Simulation summary

## Ca3TeSe2 [No. 164]
r²SCAN + spin-orbit coupling results
equilibrium electron-hole pair density of the undoped crystal at 900 K: 2.5e+15 cm^-3

## LiNb3O8 [C2/c]
r²SCAN results
ν of the strongest IR band: 569 cm^-1
IR intensity of the most intense mode: 3626 km/mol
sum of IR intensities: 20784 km/mol
highest polar longitudinal optical phonon frequency: 897 cm^-1

## BiLaK2Te4 [No. 10]
r²SCAN+rVV10 results
K rms displacement from equilibrium along a, ⟨u_a²⟩^(1/2), at 298 K: 0.152 Å
r.m.s. amplitude of vibration of potassium parallel to the b axis at 298 K: 0.148 Å
root mean square atomic displacement (K, ∥ c, 298 K): 0.139 Å
La rms displacement from equilibrium along a, ⟨u_a²⟩^(1/2), at 298 K: 0.113 Å
r.m.s. amplitude of vibration of lanthanum parallel to the b axis at 298 K: 0.100 Å
root mean square atomic displacement (La, ∥ c, 298 K): 0.122 Å

## RbCsTeSe [No. 156]
r²SCAN+rVV10 results
root mean square atomic displacement (Se, ∥ c, 298 K): 0.163 Å
rms thermal displacement of Se atoms normal to the c axis at 298 K: 0.179 Å